HSE06@PBE gives Ga2AlPAs2(11-20) surface [P3m1] (film thickness 4.0 Å) a VBM depth below vacuum of 5.87 eV.
optB88-vdW predicts that Au2AgSn [Fm-3m] has an electronic density of states near the Fermi level (within about 0.4 eV) of 0.230 states/eV per atom.